Calculated properties

Si_i in ZnMgO2 (space group Pmc21, orthorhombic) (atomically ordered alloy) was studied in HSE06 hybrid DFT (remark: this charge state isn't settled), where its nearest-neighbour Si–O distance, charge state +4 equals 1.63 Å, its nearest-neighbour Si–O distance, charge state +3 equals 1.63 Å and its nearest-neighbour Si–O distance, charge state +2 equals 1.67 Å.
Si_i in C-type lanthanum oxide was studied in r2SCAN meta-GGA, where its nearest-neighbour Si–O distance, charge state +4 equals 1.64 Å.